DFT results

ωB97M-V/SMD//B3LYP-D4 run on the aqueous cleavage of the Si-Br bond of Si(SiH3)3-Br (a cluster model of silicon after a halogen's etch) by HF, 6 further explicit waters, etchant at 1 mol/L, associative path (remark: this method missed its lab check) finished: Gibbs energy of the intermediate relative to the separated reactants (adduct, 25 °C) = -8.2 kJ/mol, Gibbs energy of the product complex relative to the separated reactants (25 °C) = -24.4 kJ/mol